[DFT (PBE)] Ni2AlGe in Fm-3m: heat of formation = -0.37 eV per atom
[DFT (PBE)] cubic cobalt diselenide: heat of formation = -0.28 eV per atom [experimental value: formation enthalpy -92.5 kJ/mol, or -0.32 eV/atom (298.15 K, from cell measurements at 343 to 431 K, electrochemical cell)]